Relaxed structures from a DFT study of interstitial C near the interface of SiO2 on 4H-SiC(11-20)

They can include metastable forms and reference structures, such as a clean host or a free molecule. Learned potentials proposed many of the starting structures, and made any amorphous part.

A periodic cell (C81H4O57Si106, charge +2), relaxed in r2SCAN:
248
Lattice="10.6618 0 0 0 10.0772 0 0.455 0.5969 26.1351" pbc="T T T"
C 8.108 2.054 0.535
Si 2.797 0.133 0.626
C 2.831 2.062 0.578
Si 1.022 2.614 0.75
C 0.912 4.506 0.744
Si 4.527 5.202 0.742
Si 9.896 5.32 0.747
C 4.537 7.082 0.679
C 10.035 7.179 0.731
Si 6.29 7.71 0.748
C 6.381 9.575 0.67
Si 8.113 0.137 0.779
C 6.331 4.609 0.788
C 1.072 9.492 0.755
Si 1.167 7.645 0.884
Si 6.506 2.808 0.979
Si 0.131 0.146 2.24
Si 5.428 0.151 2.198
C 5.45 2.051 2.211
Si 3.666 2.678 2.186
Si 9.058 2.726 2.218
C 3.665 4.552 2.245
C 7.251 7.118 2.245
C 3.661 9.619 2.207
C 0.127 2.037 2.251
C 9.016 4.612 2.256
Si 1.883 5.158 2.288
Si 3.697 7.711 2.276
Si 9.051 7.748 2.252
C 9.019 9.634 2.265
Si 7.253 5.242 2.358
C 1.965 7.025 2.374
C 2.793 2.056 3.737
C 8.127 2.079 3.733
C 6.344 9.622 3.74
Si 2.789 0.162 3.771
Si 8.123 0.177 3.794
Si 1.011 2.674 3.81
Si 6.357 2.696 3.826
C 1.006 4.553 3.814
C 6.334 4.574 3.818
Si 4.553 5.204 3.805
Si 9.908 5.211 3.823
C 4.596 7.099 3.788
C 9.905 7.104 3.793
Si 1.027 7.712 3.841
Si 6.359 7.734 3.808
C 1.02 9.602 3.775
Si 0.125 0.162 5.332
Si 5.449 0.161 5.314
C 0.122 2.054 5.327
C 5.449 2.057 5.311
Si 3.669 2.685 5.311
Si 9.016 2.692 5.327
C 3.675 4.571 5.325
C 9.007 4.577 5.332
C 7.241 7.105 5.327
Si 3.683 7.723 5.336
Si 9.015 7.73 5.342
C 3.677 9.612 5.303
C 9.005 9.62 5.317
Si 1.9 5.201 5.356
Si 7.233 5.213 5.366
C 1.909 7.095 5.356
C 2.785 2.06 6.839
C 8.115 2.064 6.846
C 6.34 9.616 6.844
Si 2.786 0.166 6.861
Si 8.117 0.169 6.868
Si 1.009 2.685 6.883
Si 6.341 2.689 6.877
C 1.011 4.572 6.877
C 6.341 4.575 6.874
Si 4.565 5.206 6.878
Si 9.9 5.21 6.883
C 4.572 7.1 6.855
C 9.902 7.104 6.865
Si 1.017 7.725 6.891
Si 6.345 7.728 6.873
C 1.01 9.613 6.861
C 5.447 2.063 8.398
C 10.777 2.064 8.412
Si 3.669 2.686 8.395
Si 9.003 2.69 8.409
C 3.677 4.573 8.4
C 9.008 4.577 8.401
Si 1.903 5.207 8.425
Si 7.234 5.209 8.42
C 1.906 7.102 8.411
C 7.237 7.103 8.394
Si 3.681 7.724 8.401
Si 9.012 7.729 8.412
C 3.672 9.612 8.389
C 9.002 9.617 8.395
Si 5.447 10.245 8.401
Si 10.778 10.248 8.413
C 2.775 2.058 9.913
C 8.107 2.066 9.935
C 6.346 4.576 9.947
Si 4.571 5.205 9.948
Si 9.904 5.21 9.945
C 4.577 7.098 9.915
C 9.908 7.104 9.935
Si 6.351 7.729 9.937
C 1 9.621 9.945
C 6.333 9.618 9.931
Si 2.777 10.243 9.939
Si 8.109 10.248 9.941
Si 1.001 2.69 9.969
Si 6.332 2.689 9.957
C 1.015 4.577 9.954
Si 1.018 7.73 9.954
C 5.431 2.068 11.491
C 10.76 2.081 11.521
Si 3.655 2.682 11.453
Si 8.99 2.693 11.482
C 3.681 4.563 11.474
C 9.019 4.58 11.471
Si 1.915 5.212 11.499
Si 7.243 5.209 11.487
C 1.914 7.105 11.476
C 7.265 7.106 11.455
Si 3.688 7.715 11.451
Si 9.036 7.737 11.482
C 3.664 9.604 11.469
C 8.993 9.623 11.47
Si 5.428 10.253 11.476
Si 10.768 10.259 11.495
C 2.721 2.036 12.926
C 4.633 7.039 12.917
C 8.069 2.05 13.008
C 6.363 4.573 13.037
Si 4.581 5.162 13.023
Si 9.934 5.234 12.993
C 9.938 7.116 13.021
Si 1.057 7.746 13.033
Si 6.367 7.742 12.97
C 0.983 9.621 13.026
C 6.29 9.633 13.003
Si 2.749 10.235 13.009
Si 8.068 10.23 13.008
Si 1.005 2.728 13.076
Si 6.317 2.692 13.055
C 1.065 4.624 13.066
Si 3.841 7.684 14.418
Si 3.549 2.596 14.455
Si 8.96 2.733 14.457
C 9.019 4.614 14.5
Si 7.269 5.304 14.521
C 7.247 7.163 14.511
Si 9.006 7.707 14.549
C 3.705 9.526 14.498
C 8.972 9.562 14.486
Si 10.682 10.221 14.531
C 5.339 2.044 14.58
C 10.707 2.04 14.593
C 3.705 4.5 14.6
Si 1.975 5.33 14.621
C 2.058 7.211 14.552
Si 5.431 10.229 14.597
H 8.481 9.941 15.39
H 2.851 2.08 15.647
O 4.745 7.267 15.753
O 3.046 9.483 15.825
O 5.455 2.7 15.892
O 6.41 5.018 15.885
O 0.945 5.063 15.85
Si 9.999 5.318 15.939
O 9.682 6.928 15.876
O 0.544 9.472 15.886
O 6.184 9.475 15.851
O 8.442 2.335 15.98
O 0.336 2.441 15.993
Si 4.964 4.29 15.996
Si 6.281 7.828 15.972
Si 1.768 8.414 15.979
Si 9.684 2.805 16.943
O 9.588 4.42 17.243
O 4.296 4.611 17.425
O 6.948 7.506 17.421
O 1.649 7.619 17.375
O 9.712 2.045 18.337
Si 7.194 8.145 18.889
Si 4.507 4.335 18.985
Si 1.721 7.846 18.964
O 8.617 8.931 18.966
O 3.298 8.095 19.243
O 5.879 9.04 19.201
O 6.085 4.396 19.334
O 4.001 2.879 19.392
O 0.641 8.996 19.356
O 3.784 10.493 19.655
Si 9.306 2.133 19.885
O 3.717 5.393 19.889
O 1.373 6.549 19.889
Si 4.417 9.055 19.877
Si 9.841 9.266 19.991
O 7.744 2.473 20.079
O 7.298 7.055 20.079
Si 3.306 1.772 20.296
O 1.713 2.001 20.26
O 9.66 0.703 20.505
Si 6.84 3.697 20.565
O 10.144 3.243 20.714
Si 2.444 5.75 20.808
Si 0.97 3.011 21.272
O 7.696 4.828 21.343
O 1.732 4.428 21.406
O 9.749 8.45 21.383
Si 7.2 6.361 21.513
O 4.564 8.709 21.456
O 5.791 3.205 21.696
O 3.692 1.781 21.889
O 5.679 6.418 22.076
O 3.028 6.616 22.06
Si 4.418 7.392 22.374
Si 5.02 2.189 22.677
O 8.188 6.935 22.666
O 0.982 2.301 22.75
Si 9.015 8.311 22.792
O 5.994 0.966 23.018
H 6.957 3.697 23.151
O 7.916 9.423 23.198
O 4.463 7.858 23.931
Si 7.244 0.582 23.962
O 8.345 1.789 23.962
C 7.446 4.157 24
O 10.135 8.245 23.971
O 4.724 2.931 24.106
Si 0.921 3.105 24.128
O 10.094 3.786 24.099
O 7.053 5.326 24.216
O 2.306 3.952 24.297
Si 8.816 3.081 24.81
Si 3.687 3.639 25.127
Si 3.96 8.335 25.373
Si 10.299 8.939 25.407
O 6.486 10.611 25.449
O 4.332 5.08 25.549
O 7.48 7.617 25.55
O 0.947 9.937 25.531
O 3.879 9.975 25.484
O 0.777 2.425 25.606
O 9.278 5.608 25.638
Si 7.737 6.039 25.601
O 9.115 10.031 25.596
O 2.473 7.724 25.7
H 1.901 5.506 26.014

A periodic cell (C81H4O57Si106), relaxed in r2SCAN:
248
Lattice="10.6618 0 0 0 10.0772 0 0.455 0.5969 26.1351" pbc="T T T"
Si 2.788 0.165 0.62
C 8.182 2.045 0.601
C 2.8 2.087 0.579
Si 6.455 2.863 0.596
Si 4.571 5.21 0.727
Si 9.862 5.333 0.742
C 4.544 7.103 0.667
C 10.042 7.194 0.746
Si 6.318 7.712 0.722
C 6.395 9.58 0.665
Si 8.125 0.176 0.797
Si 1.003 2.636 0.765
C 0.895 4.532 0.762
C 1.071 9.509 0.759
C 6.361 4.706 0.861
Si 1.165 7.662 0.89
C 5.477 2.105 2.1
Si 3.697 2.697 2.15
Si 0.132 0.174 2.24
Si 5.435 0.211 2.151
Si 9.036 2.719 2.167
C 3.668 4.577 2.233
C 3.667 9.643 2.196
C 0.132 2.058 2.272
C 9.016 4.623 2.264
Si 1.889 5.175 2.279
Si 7.251 5.269 2.341
C 7.269 7.154 2.254
Si 3.708 7.735 2.256
Si 9.054 7.769 2.255
C 9.034 9.642 2.279
C 1.976 7.045 2.377
C 2.811 2.078 3.727
C 8.131 2.099 3.728
Si 6.353 2.713 3.718
C 6.343 9.657 3.724
Si 2.802 0.186 3.751
Si 8.125 0.206 3.78
Si 1.025 2.691 3.794
C 1.015 4.571 3.817
C 6.342 4.598 3.82
Si 4.568 5.221 3.78
Si 9.91 5.219 3.802
C 4.606 7.123 3.779
C 9.918 7.117 3.798
Si 1.034 7.73 3.832
Si 6.371 7.769 3.781
C 1.032 9.62 3.777
Si 0.132 0.181 5.316
Si 5.459 0.193 5.284
C 0.129 2.073 5.324
C 5.465 2.085 5.274
Si 3.687 2.703 5.283
Si 9.013 2.708 5.296
C 3.683 4.592 5.317
C 9.013 4.595 5.33
Si 1.91 5.217 5.34
Si 7.235 5.226 5.341
C 7.247 7.126 5.319
Si 3.696 7.742 5.315
Si 9.021 7.746 5.325
C 3.687 9.631 5.297
C 9.012 9.637 5.315
C 1.92 7.112 5.355
Si 2.796 0.183 6.84
C 2.796 2.078 6.829
C 8.124 2.082 6.84
Si 6.348 2.704 6.837
C 4.581 7.117 6.848
C 6.346 9.636 6.834
Si 8.125 0.188 6.85
Si 1.016 2.7 6.864
C 1.019 4.588 6.873
C 6.349 4.593 6.87
Si 4.574 5.222 6.857
Si 9.906 5.223 6.864
C 9.911 7.12 6.862
Si 1.026 7.741 6.876
Si 6.355 7.747 6.851
C 1.018 9.63 6.858
C 5.456 2.079 8.382
C 10.786 2.08 8.409
Si 3.678 2.7 8.375
Si 9.009 2.705 8.389
C 3.686 4.589 8.393
C 9.017 4.593 8.396
Si 1.911 5.221 8.409
Si 7.241 5.223 8.401
C 1.915 7.117 8.407
C 7.245 7.119 8.387
Si 3.691 7.739 8.383
Si 9.021 7.744 8.395
C 3.681 9.628 8.382
C 9.01 9.633 8.389
Si 5.456 10.262 8.38
Si 10.788 10.263 8.398
C 2.785 2.072 9.907
C 8.116 2.079 9.928
Si 6.34 2.701 9.936
C 1.025 4.59 9.949
C 6.355 4.589 9.939
Si 4.579 5.217 9.932
Si 9.912 5.222 9.929
C 4.586 7.111 9.908
C 9.918 7.118 9.929
Si 1.028 7.743 9.94
Si 6.361 7.742 9.922
C 1.009 9.635 9.941
C 6.341 9.632 9.923
Si 2.787 10.256 9.924
Si 8.119 10.261 9.926
Si 1.01 2.703 9.956
Si 3.663 2.692 11.441
C 7.274 7.117 11.45
Si 3.699 7.725 11.439
C 5.439 2.079 11.482
C 10.769 2.093 11.521
Si 8.998 2.704 11.468
C 3.691 4.574 11.469
C 9.029 4.592 11.462
Si 1.924 5.222 11.486
Si 7.251 5.22 11.472
C 1.924 7.117 11.47
Si 9.045 7.748 11.468
C 3.673 9.616 11.464
C 9.002 9.635 11.463
Si 5.438 10.264 11.463
Si 10.778 10.271 11.485
C 2.73 2.046 12.923
C 4.643 7.048 12.911
C 8.079 2.06 12.999
Si 6.325 2.699 13.043
C 6.373 4.582 13.027
Si 4.592 5.17 13.014
Si 9.944 5.244 12.979
C 9.948 7.126 13.012
Si 1.068 7.755 13.022
Si 6.378 7.75 12.963
C 0.993 9.632 13.023
C 6.3 9.641 12.997
Si 2.76 10.244 13.001
Si 8.079 10.239 12.997
Si 1.012 2.737 13.077
C 1.075 4.634 13.06
Si 3.561 2.603 14.449
Si 8.964 2.744 14.448
Si 3.852 7.689 14.412
C 9.03 4.623 14.486
Si 7.279 5.311 14.507
C 2.069 7.216 14.543
C 7.256 7.171 14.51
Si 9.015 7.714 14.538
C 3.715 9.531 14.493
C 8.981 9.569 14.479
Si 10.69 10.228 14.528
C 5.35 2.048 14.572
C 10.708 2.047 14.606
C 3.719 4.508 14.601
Si 1.985 5.336 14.612
Si 5.443 10.23 14.592
H 8.488 9.946 15.384
H 2.861 2.09 15.641
O 4.755 7.271 15.749
O 0.952 5.059 15.839
O 3.053 9.487 15.82
O 6.194 9.474 15.85
O 5.465 2.7 15.887
O 6.427 5.016 15.871
Si 10.007 5.322 15.926
O 9.697 6.934 15.863
O 0.553 9.474 15.88
O 0.307 2.434 16.023
O 8.419 2.357 15.963
Si 4.981 4.29 16.001
Si 6.293 7.826 15.985
Si 1.777 8.414 15.972
Si 9.641 2.816 16.958
O 9.58 4.438 17.23
O 4.348 4.604 17.441
O 6.95 7.485 17.433
O 1.652 7.604 17.354
O 9.586 2.08 18.36
Si 7.195 8.083 18.934
Si 4.546 4.271 19.001
Si 1.734 7.782 18.954
O 8.623 8.865 18.988
O 3.314 8.019 19.216
O 5.882 8.997 19.205
O 3.935 2.836 19.333
O 6.119 4.251 19.354
O 0.645 8.913 19.367
O 3.74 10.431 19.514
O 1.409 6.458 19.839
Si 4.404 9.02 19.849
Si 9.284 2.106 19.944
O 3.79 5.356 19.903
Si 9.849 9.207 20.015
O 7.284 7.002 20.127
Si 3.29 1.69 20.234
O 1.697 1.927 20.276
O 7.732 2.391 20.258
O 9.704 0.66 20.475
O 10.169 3.211 20.722
Si 6.818 3.643 20.683
Si 2.491 5.702 20.793
Si 0.993 2.968 21.294
O 1.791 4.369 21.364
O 7.683 4.793 21.388
O 9.748 8.411 21.407
O 4.521 8.712 21.432
Si 7.197 6.312 21.595
O 5.682 3.244 21.748
O 3.739 1.603 21.786
O 3.024 6.609 22.031
O 5.667 6.441 22.106
Si 4.402 7.404 22.381
Si 4.957 2.144 22.673
O 8.199 6.905 22.712
O 1.008 2.334 22.793
Si 9.005 8.29 22.827
O 6.022 1.007 23.033
O 7.89 9.401 23.17
O 8.454 1.718 23.935
O 4.415 7.901 23.916
Si 7.283 0.59 23.96
O 4.394 2.807 24.029
O 10.143 8.267 23.981
H 6.489 3.225 24.071
O 10.014 3.793 24.094
Si 0.85 3.172 24.16
O 2.195 4.086 24.346
O 6.944 5.167 24.364
Si 8.762 3.042 24.842
C 7.064 3.804 24.765
Si 3.597 3.669 25.123
Si 3.959 8.361 25.384
Si 10.292 8.947 25.431
O 6.513 10.617 25.436
Si 7.679 6.018 25.536
O 7.484 7.633 25.514
O 0.94 9.951 25.538
O 3.874 10.002 25.482
O 0.769 2.449 25.616
O 4.327 5.064 25.553
O 9.261 5.654 25.64
O 9.104 10.017 25.625
O 2.473 7.745 25.706
H 1.883 5.525 26.031

A periodic cell (C81H4O57Si106, charge +1, net moment 1 μB), relaxed in r2SCAN:
248
Lattice="10.6618 0 0 0 10.0772 0 0.455 0.5969 26.1351" pbc="T T T"
Si 2.799 0.15 0.612
C 2.817 2.074 0.572
C 8.165 2.053 0.563
Si 1.016 2.624 0.749
C 0.913 4.519 0.745
Si 4.56 5.202 0.712
Si 9.893 5.329 0.737
C 4.551 7.091 0.655
C 10.048 7.189 0.729
Si 6.314 7.717 0.725
C 1.081 9.5 0.747
C 6.399 9.584 0.657
Si 8.133 0.157 0.777
Si 6.488 2.824 0.774
C 6.363 4.661 0.799
Si 1.175 7.655 0.877
C 5.474 2.08 2.137
Si 0.14 0.16 2.23
Si 5.441 0.181 2.164
Si 3.688 2.689 2.155
Si 9.055 2.722 2.182
C 3.678 4.565 2.221
C 9.025 4.617 2.247
C 7.268 7.134 2.237
Si 9.062 7.758 2.242
C 3.675 9.631 2.19
C 0.137 2.047 2.254
Si 1.897 5.167 2.272
Si 7.26 5.251 2.331
Si 3.713 7.722 2.252
C 9.035 9.637 2.261
C 1.981 7.035 2.364
Si 2.805 0.173 3.75
C 2.813 2.067 3.72
C 8.138 2.089 3.719
C 6.353 9.64 3.72
Si 8.133 0.192 3.776
Si 1.028 2.682 3.791
Si 6.365 2.705 3.758
C 1.02 4.562 3.804
C 6.347 4.586 3.802
Si 4.57 5.212 3.778
Si 9.918 5.214 3.8
C 4.61 7.11 3.77
C 9.921 7.11 3.783
Si 1.04 7.721 3.825
Si 6.374 7.75 3.782
C 1.036 9.611 3.765
Si 0.138 0.171 5.313
Si 5.464 0.176 5.287
C 0.135 2.063 5.314
C 5.466 2.07 5.277
Si 3.687 2.693 5.285
Si 9.023 2.699 5.3
C 3.689 4.582 5.307
C 9.019 4.585 5.318
Si 1.914 5.209 5.336
Si 7.244 5.219 5.339
C 1.924 7.103 5.344
C 7.253 7.115 5.31
Si 3.699 7.732 5.313
Si 9.027 7.737 5.322
C 3.691 9.621 5.288
C 9.017 9.628 5.304
Si 2.8 0.174 6.839
Si 8.13 0.178 6.848
C 2.8 2.069 6.822
C 8.129 2.072 6.831
Si 6.354 2.696 6.844
C 4.586 7.108 6.839
Si 6.359 7.737 6.85
C 1.023 9.621 6.848
C 6.352 9.626 6.827
Si 1.022 2.692 6.862
C 1.024 4.58 6.863
C 6.354 4.583 6.858
Si 4.579 5.214 6.854
Si 9.912 5.216 6.861
C 9.915 7.111 6.851
Si 1.03 7.733 6.872
C 5.461 2.071 8.377
C 10.79 2.072 8.399
Si 3.683 2.693 8.373
Si 9.015 2.697 8.387
C 3.69 4.581 8.384
C 9.022 4.585 8.386
Si 1.916 5.213 8.405
Si 7.247 5.215 8.398
C 1.919 7.109 8.397
C 7.25 7.111 8.378
Si 3.695 7.731 8.38
Si 9.025 7.736 8.392
C 3.685 9.62 8.374
C 9.015 9.624 8.38
Si 5.46 10.253 8.379
Si 10.792 10.255 8.395
C 2.789 2.065 9.898
C 8.12 2.072 9.919
Si 6.345 2.694 9.934
C 1.029 4.583 9.94
C 6.359 4.582 9.93
Si 4.584 5.21 9.928
Si 9.916 5.216 9.925
C 4.59 7.104 9.899
C 9.922 7.111 9.919
Si 1.031 7.736 9.936
Si 6.365 7.735 9.917
C 1.013 9.628 9.931
C 6.346 9.625 9.915
Si 2.791 10.249 9.92
Si 8.123 10.254 9.922
Si 1.014 2.696 9.952
Si 3.667 2.686 11.436
C 7.278 7.111 11.44
Si 3.702 7.72 11.433
C 5.444 2.073 11.475
C 10.773 2.087 11.511
Si 9.003 2.698 11.463
C 3.695 4.569 11.46
C 9.033 4.586 11.454
Si 1.929 5.216 11.481
Si 7.256 5.214 11.466
C 1.928 7.11 11.46
Si 9.049 7.742 11.462
C 3.677 9.61 11.455
C 9.006 9.629 11.455
Si 5.441 10.258 11.458
Si 10.781 10.265 11.48
C 2.734 2.041 12.914
C 4.647 7.042 12.902
C 8.083 2.054 12.99
Si 6.329 2.695 13.037
C 6.376 4.577 13.019
Si 4.595 5.166 13.008
Si 9.948 5.239 12.973
C 9.952 7.121 13.004
Si 6.381 7.746 12.954
Si 1.071 7.75 13.016
C 0.996 9.627 13.014
C 6.303 9.636 12.988
Si 2.763 10.239 12.994
Si 8.082 10.234 12.991
Si 1.017 2.732 13.069
C 1.079 4.628 13.051
Si 3.564 2.599 14.441
Si 8.969 2.739 14.439
Si 3.855 7.686 14.404
C 9.034 4.618 14.479
Si 7.283 5.307 14.5
C 2.072 7.211 14.535
C 7.26 7.167 14.498
Si 9.019 7.71 14.531
C 3.718 9.527 14.485
C 8.985 9.565 14.471
Si 10.694 10.224 14.52
C 5.353 2.045 14.564
C 10.713 2.043 14.594
C 3.721 4.503 14.591
Si 1.989 5.331 14.605
Si 5.445 10.228 14.583
H 8.492 9.942 15.375
H 2.863 2.084 15.633
O 4.759 7.267 15.739
O 0.956 5.056 15.832
O 3.057 9.481 15.812
O 6.197 9.473 15.839
O 5.467 2.697 15.879
O 6.43 5.014 15.864
Si 10.011 5.32 15.919
O 9.7 6.931 15.855
O 0.556 9.47 15.872
O 0.317 2.433 16.008
O 8.427 2.35 15.955
Si 4.984 4.288 15.99
Si 6.296 7.825 15.967
Si 1.78 8.41 15.963
Si 9.652 2.813 16.942
O 9.586 4.433 17.223
O 1.654 7.601 17.347
O 4.342 4.605 17.427
O 6.959 7.491 17.414
O 9.61 2.072 18.344
Si 1.733 7.803 18.942
Si 7.206 8.096 18.904
Si 4.534 4.295 18.988
O 8.626 8.889 18.972
O 3.311 8.048 19.209
O 5.89 8.995 19.204
O 0.651 8.947 19.342
O 3.936 2.863 19.351
O 6.107 4.288 19.35
O 3.772 10.459 19.526
O 1.399 6.492 19.846
Si 4.41 9.033 19.841
Si 9.287 2.118 19.919
O 3.773 5.382 19.884
Si 9.857 9.233 19.99
O 7.312 6.997 20.081
Si 3.286 1.709 20.233
O 7.732 2.41 20.216
O 1.691 1.938 20.254
O 9.696 0.678 20.475
O 10.16 3.227 20.709
Si 6.815 3.652 20.653
Si 2.479 5.719 20.784
Si 0.986 2.98 21.268
O 1.782 4.382 21.358
O 7.666 4.795 21.396
O 9.772 8.434 21.386
O 4.516 8.727 21.429
Si 7.203 6.331 21.545
O 5.694 3.213 21.727
O 3.701 1.633 21.806
O 3.026 6.61 22.032
O 5.675 6.455 22.069
Si 4.404 7.409 22.358
Si 4.958 2.127 22.658
O 8.202 6.933 22.667
O 1 2.324 22.765
Si 9.023 8.307 22.794
O 6.006 0.971 23.013
O 7.923 9.425 23.174
H 6.576 3.458 23.697
Si 7.266 0.591 23.948
O 8.389 1.771 23.943
O 4.438 7.886 23.907
O 10.148 8.255 23.967
O 4.502 2.808 24.055
Si 0.881 3.144 24.138
O 10.051 3.792 24.096
O 2.238 4.037 24.323
O 7.021 5.295 24.267
C 7.223 3.998 24.36
Si 8.784 3.073 24.828
Si 3.63 3.644 25.113
Si 3.966 8.35 25.364
Si 10.306 8.945 25.407
O 6.505 10.619 25.435
O 4.357 5.049 25.528
Si 7.735 6.052 25.55
O 7.505 7.645 25.525
O 0.956 9.942 25.523
O 3.884 9.99 25.473
O 0.776 2.436 25.604
O 9.29 5.638 25.628
O 9.125 10.033 25.596
O 2.482 7.733 25.694
H 1.901 5.514 26.013

A periodic cell (C81H4O57Si106, charge +2), relaxed in r2SCAN:
248
Lattice="10.6618 0 0 0 10.0772 0 0.455 0.5969 26.1351" pbc="T T T"
Si 2.807 0.186 0.633
C 2.789 2.104 0.579
C 8.099 2.057 0.562
C 6.212 4.537 0.558
Si 9.912 5.405 0.646
C 4.564 7.1 0.642
C 0.903 4.553 0.722
Si 4.461 5.216 0.704
C 10.06 7.265 0.723
Si 6.33 7.725 0.679
C 6.389 9.593 0.667
Si 8.114 0.174 0.791
Si 0.983 2.652 0.753
C 1.098 9.546 0.767
Si 6.432 2.748 0.876
Si 1.185 7.699 0.892
C 8.999 4.637 2.125
Si 0.131 0.18 2.24
Si 5.433 0.159 2.192
C 5.427 2.048 2.188
Si 3.65 2.698 2.173
Si 9.033 2.739 2.162
C 3.646 4.572 2.229
Si 7.23 5.24 2.159
C 7.257 7.121 2.173
Si 9.053 7.773 2.231
C 3.669 9.637 2.2
C 0.11 2.066 2.252
Si 1.871 5.181 2.267
Si 3.718 7.731 2.255
C 9.025 9.65 2.26
C 1.982 7.047 2.36
C 2.784 2.072 3.724
C 8.124 2.099 3.705
C 6.337 4.587 3.695
Si 9.887 5.225 3.749
C 6.355 9.624 3.721
Si 2.793 0.178 3.76
Si 8.127 0.197 3.779
Si 1.003 2.692 3.795
Si 6.353 2.705 3.77
C 0.989 4.571 3.785
Si 4.556 5.215 3.763
C 4.605 7.11 3.764
C 9.908 7.116 3.762
Si 1.032 7.728 3.823
Si 6.37 7.734 3.759
C 1.024 9.618 3.765
Si 0.13 0.173 5.319
Si 5.459 0.169 5.291
C 0.121 2.065 5.313
C 5.456 2.069 5.277
Si 3.674 2.694 5.288
Si 9.012 2.701 5.293
C 3.679 4.582 5.293
C 9.004 4.586 5.274
Si 1.898 5.212 5.325
Si 7.233 5.217 5.283
C 1.914 7.105 5.336
C 7.247 7.109 5.285
Si 3.692 7.732 5.313
Si 9.019 7.737 5.312
C 3.685 9.621 5.288
C 9.011 9.629 5.301
Si 2.795 0.172 6.845
Si 8.125 0.175 6.849
C 2.793 2.067 6.822
C 8.122 2.071 6.823
Si 6.347 2.693 6.843
C 6.347 4.581 6.817
Si 4.57 5.211 6.845
Si 9.902 5.214 6.839
C 4.579 7.105 6.833
C 9.907 7.109 6.838
Si 6.353 7.73 6.84
C 1.018 9.619 6.848
C 6.348 9.62 6.824
Si 1.014 2.69 6.864
C 1.015 4.578 6.851
Si 1.023 7.731 6.871
C 5.458 2.066 8.375
C 10.787 2.067 8.398
Si 3.679 2.687 8.376
Si 9.011 2.691 8.384
C 3.687 4.576 8.377
C 9.016 4.579 8.367
Si 1.91 5.208 8.401
Si 7.241 5.21 8.377
C 1.914 7.104 8.393
C 7.244 7.104 8.367
Si 3.69 7.726 8.382
Si 9.02 7.73 8.388
C 3.683 9.614 8.375
C 9.012 9.619 8.378
Si 5.458 10.246 8.383
Si 10.789 10.25 8.399
C 2.788 2.057 9.901
C 8.12 2.064 9.916
Si 6.344 2.686 9.935
C 1.027 4.575 9.936
C 6.358 4.574 9.916
Si 4.581 5.202 9.927
Si 9.913 5.208 9.917
C 4.587 7.096 9.9
C 9.918 7.102 9.915
Si 1.028 7.728 9.938
Si 6.362 7.726 9.918
C 1.012 9.62 9.933
C 6.344 9.616 9.918
Si 2.79 10.241 9.927
Si 8.122 10.245 9.925
Si 1.014 2.688 9.955
Si 3.669 2.675 11.442
C 9.034 4.575 11.449
C 7.276 7.1 11.444
Si 3.702 7.708 11.439
C 5.446 2.062 11.479
C 10.775 2.077 11.514
Si 9.004 2.687 11.463
C 3.696 4.558 11.463
Si 1.929 5.206 11.483
Si 7.255 5.203 11.461
C 1.926 7.1 11.464
Si 9.047 7.731 11.464
C 3.678 9.598 11.462
C 9.007 9.617 11.457
Si 5.442 10.247 11.466
Si 10.783 10.254 11.485
C 2.74 2.028 12.923
C 4.646 7.029 12.911
C 8.085 2.04 12.99
Si 6.332 2.679 13.044
C 6.379 4.563 13.018
Si 4.597 5.152 13.015
Si 9.952 5.224 12.973
C 9.951 7.107 13.008
Si 1.071 7.737 13.023
Si 6.381 7.732 12.965
C 1 9.613 13.02
C 6.305 9.622 13
Si 2.768 10.225 13.005
Si 8.084 10.219 12.995
Si 1.022 2.718 13.073
C 1.083 4.615 13.056
Si 8.972 2.721 14.439
Si 3.857 7.668 14.417
Si 3.57 2.582 14.455
C 9.04 4.599 14.48
Si 7.292 5.289 14.497
C 7.262 7.149 14.515
Si 9.021 7.693 14.539
C 3.725 9.51 14.501
C 8.987 9.548 14.476
Si 10.696 10.208 14.524
C 5.361 2.026 14.582
C 10.716 2.025 14.596
C 3.727 4.488 14.61
Si 1.99 5.315 14.615
C 2.071 7.197 14.551
Si 5.455 10.206 14.605
H 8.492 9.928 15.379
H 2.864 2.065 15.644
O 0.959 5.038 15.844
O 4.756 7.239 15.757
O 3.061 9.467 15.829
O 5.471 2.681 15.899
O 6.449 4.993 15.867
Si 10.012 5.296 15.925
O 9.698 6.909 15.868
O 6.202 9.438 15.866
O 0.556 9.459 15.882
O 8.429 2.327 15.955
O 0.322 2.41 16.013
Si 5.001 4.274 16.003
Si 6.294 7.79 15.994
Si 1.78 8.402 15.975
Si 9.655 2.783 16.94
O 9.589 4.402 17.232
O 1.654 7.622 17.385
O 4.425 4.612 17.47
O 6.924 7.437 17.479
O 9.605 2.018 18.34
Si 7.191 8.111 18.931
O 8.631 8.862 18.947
Si 4.618 4.35 19.033
Si 1.746 7.836 18.97
O 3.31 8.14 19.243
O 5.899 9.041 19.19
O 4.089 2.896 19.42
O 0.641 8.952 19.41
O 6.179 4.445 19.472
O 3.856 10.516 19.753
Si 9.301 2.111 19.911
O 3.797 5.415 19.911
O 1.433 6.537 19.902
Si 4.45 9.059 19.891
Si 9.827 9.226 19.983
O 7.766 2.479 20.237
Si 3.368 1.815 20.34
O 1.768 1.995 20.277
O 7.298 7.167 20.29
O 9.651 0.658 20.511
O 10.193 3.226 20.662
Si 6.912 3.739 20.727
Si 2.503 5.732 20.816
Si 0.999 3.003 21.275
O 1.774 4.416 21.392
O 9.629 8.354 21.364
O 4.654 8.631 21.44
O 7.817 4.888 21.463
Si 7.217 6.352 21.654
O 3.719 1.908 21.923
O 5.844 3.347 21.854
O 3.082 6.583 22.086
O 5.762 6.416 22.32
Si 4.44 7.388 22.428
O 0.912 2.329 22.762
Si 5.028 2.305 22.757
Si 9.051 8.465 22.828
O 5.934 1.012 23.036
O 8.247 6.93 23.031
O 7.867 9.479 23.147
O 8.318 1.827 23.901
O 4.452 7.934 23.94
Si 7.201 0.655 23.955
O 10.187 8.412 23.957
Si 0.807 3.139 24.144
O 9.971 3.797 24.113
O 4.63 2.984 24.168
O 2.193 3.991 24.287
O 7.3 3.951 24.632
H 5.979 5.443 24.645
Si 8.144 6.506 24.748
Si 8.695 3.09 24.829
Si 3.569 3.697 25.136
C 6.926 5.222 25.134
O 9.497 5.909 25.366
O 7.594 7.849 25.436
Si 3.961 8.393 25.391
Si 10.345 9.062 25.44
O 6.494 0.587 25.454
O 4.113 5.181 25.547
O 1 10.024 25.527
O 3.893 10.03 25.49
O 0.713 2.467 25.623
O 9.153 10.138 25.581
O 2.472 7.786 25.693
H 1.923 5.532 26.006
